First-principles data

When Bi2OS2 [P4/nmm] is calculated with AMSET without the carriers' screening of phonons (r2SCAN's bands fitted to HSE06's, with spin-orbit coupling), the fraction of hole scattering due to polar phonons in the pure crystal at 600 K is 95 %, the p-type power factor anisotropy at 600 K (AMSET, best-axis peak over worst-axis value at the same doping) is 1000, the maximum p-type power factor along the best axis at 600 K from AMSET is 26.4 μW/(cm K²), the σ (p = 10¹⁹ cm⁻³, 600 K, AMSET) is 74 S/cm and the μh (p = 10¹⁹ cm⁻³, 600 K, AMSET) is 46 cm²/(V s).
When CdHg2S3 [Cc] is calculated with evGW0 from r2SCAN, the evGW0 direct band gap is 0.92 eV.
When RuCo2 [Fd-3m] is calculated with r²SCAN, the maximum magnetic moment on an individual atom is 2.10 Bohr magnetons, the saturation magnetic polarisation Js is 1.76 T, the magnitude of the spin polarization at the Fermi level is 41 % and the energy of the lowest non-ferromagnetic order relative to the ferromagnetic state is 126 meV per magnetic atom.
When Ba2BiTaO6 [C2/m] is calculated with r2SCAN0, the mean atomic volume is 15.5 Å³/atom.
When hexagonal antiperovskite Ba3SbN [P6_3/mmc] is calculated with r2SCAN+rVV10, the net magnetization is 0.00 μB per atom.
We ran r²SCAN on ScPdGa [Pnma] and found that its lowest principal value of ρe-ph at room temperature from r2SCAN with any correction for spin-orbit interaction is 34.77 μΩ·cm.
When Sn2Pd2Nd [P4/nmm] is calculated with r2SCAN, for the best-conducting or the mean polarisation (remark: above a zero of ε1 at 2.74 eV that is too damped to count), the lowest plasmon energy ħω_p (highest-conductivity or averaged polarization) is 12.43 eV.
We ran r2SCAN+rVV10 on RhHfLa [P4/nmm] and found that its rigidity modulus is 20 GPa and its elastic modulus (E) is 57 GPa.
We ran r2SCAN+DMFT at 600 K with a fixed double counting on MnKTe2 [I-4m2] and found that its relative change in ρ at one-tenth of the assumed scattering rate is 9 %, its S²σ (paramagnetic, DMFT, T = 600 K) is 0.8 μW/(cm K²) and its electronic contribution to the thermal conductivity of the paramagnetic phase at 600 K (DMFT) is 3.7 W/m-K.
When W2Fe3Si [P63/mmc] is calculated with r2SCAN+DMFT at 600 K with a fixed double counting, paramagnetic, from the conductivity under 0.5 eV, the ħω_p (DMFT, σ(ω) integrated from 0 to 0.5 eV) is 4.79 eV.
We ran r²SCAN on the (0001) surface of Ba3GaN3 [P63/m] and found that its ionization potential is 2.84 eV.
When Ag2InGaO4 [R-3m] is calculated with r²SCAN, the rigidity modulus is 35 GPa and the elastic modulus (E) is 98 GPa.
When ScSbSe3 [P2_1/m] is calculated with r2SCAN+D4, the mean atomic volume is 26.5 Å³/atom.
When B20 ruthenium monosilicide (temperature: 300, carriers: electrons, doping: 19) is calculated with AMSET in r2SCAN with spin-orbit coupling, the μe (AMSET, 300 K) is 114 cm²/(V s), the S (AMSET, ne = 10¹⁹ cm⁻³, T = 300 K) is -342 μV K⁻¹ and the (S²σ)_max (n-type, T = 300 K, AMSET) is 459.4 μW/(cm K²).
We ran r2SCAN with the coupling to phonons on Mo2Zr2C3 [C2/m] and found that its electronic heat capacity coefficient γel (r2SCAN functional) is 10.26 mJ/(mol K²).
When LaGeBi [Cmcm] (pair: Bi Ge) is calculated with PET-MAD scaled to r2SCAN+rVV10, in a cluster expansion on structures that the potential relaxed and DFT didn't (remark: or higher), the DFT-scaled temperature for complete loss of chemical long-range order from an MLIP cluster expansion (CE) is 4000 K.